First-principles data

r2SCAN predicts that the (311) facet of RuNiSc2 (Fm-3m) has a work function of 3.36 eV.
r2SCAN gives ZnNiAs (P-43m) a calculated bandgap of 0.00 eV.
r2SCAN+rVV10 gives Al2In2Pd7Ni (Pm) a shear modulus of 49 GPa and a Young's modulus E of 133 GPa.
r2SCAN predicts that the (210) surface of RbNi4Pb4Bi8 (P21) (no spin) has a specific surface energy of 0.11 J/m2.
HSE06 predicts that BeGaSiN3 (P21) has a ΔEf of -1.03 eV per atom.
r2SCAN+rVV10 predicts that Cd2Sb2Se3S2 (P6_3mc) has a ρ of 5.39 g/cm3, an E_coh per atom of 2.92 eV per atom and a total DOS at the Fermi energy of 0.024 per eV per atom.
PBEsol gives the (102) facet of B5CN4 (Pmma) a specific surface energy of 3.45 J/m2.
r2SCAN gives the (001) facet of Nb4SrNa3O12 (P4_2mc) a specific surface energy of 1.08 J/m2.
r2SCAN gives Gd15PbO24 (P-1) a volume of 15.8 A^3/atom.
r2SCAN gives BiAlAgY5 (Fmmm) a ΔEf of -0.50 eV per atom.
r2SCAN+rVV10 gives the (001) facet of SnGaF7 (P2_1) an ionization potential (semilocal DFT) of 12.27 eV and a χ (semilocal DFT) of 8.20 eV.
r2SCAN gives the neutral Va_Ag defect in AuAgCuNa2KAs2 (P-1) a vacancy-induced change in total magnetic moment of 0.38 Bohr magnetons.
a fit to the RPA's screening (on r2SCAN's bands) gives MgZrS2 (P63/mmc) a screening parameter μ of 1.33 Å⁻¹.
r2SCAN predicts that the (011) facet of CoCaB2 (Pnma) has a specific surface energy of 1.24 J/m2.
r2SCAN+rVV10 gives Ga2ZnGeAs4 (I-4) a ρ of 5.35 g/cm3, an E_compound − E_competing phases of 8 meV atom⁻¹ and an E_coh per atom of 3.33 eV per atom.
r2SCAN+rVV10 predicts that AlPdTe2 (P-3m1) has a ΔEf of -0.39 eV per atom.
r2SCAN predicts that Ca2OSe (Pmmm) has a ρ of 3.55 g/cm3, an E_compound − E_competing phases of 63 meV atom⁻¹ and an E_coh per atom of 5.09 eV per atom.
r2SCAN+rVV10 gives ZnRh3Sr3 (Cmcm) a bulk modulus B of 62 GPa.
r2SCAN predicts that Ta3C2N (P6_3/mmc) has a volume of 11.0 A^3/atom.
r2SCAN gives Nb24As17S10 (Cm) a calculated bandgap of 0.00 eV.
HSE06 predicts that CrMn11Se12 (C2/m) has a calculated bandgap of 1.76 eV.
HSE06 predicts that Ti2ZrO6 (Pnma) has a volume of 10.5 A^3/atom.
G0W0@r2SCAN (with r2SCAN's spin-orbit coupling added) predicts that CdZn3In2Al2As4S4 (Cmm2) has a calculated spin-orbit-corrected G0W0 minimum direct gap of 1.76 eV and a calculated ΔEg (direct minus fundamental, SOC-corrected G0W0) of 0.00 eV.
HSE06 predicts that Mg4Sb2O9 (P-3c1) has a calculated bandgap of 4.93 eV.